Calculated properties

Compound	Symmetry	Method	Lowest singlet exciton binding energy as a fraction of the minimum direct G0W0 band gap [%]
orthorhombic GaPSe₂S₂	P222	derived from G0W0 with the Bethe-Salpeter equation (from r2SCAN) and from G0W0 from r2SCAN	24
orthorhombic BaB₂Se₆	Cmce	derived from the Wannier-Mott model (on r2SCAN's masses and permittivity) and from G0W0 from r2SCAN	3.55